formula, space group, functional, magnetic moment on the vanadium atom [Bohr magnetons]
GaVO3, Pnma, r2SCAN+U, 1.53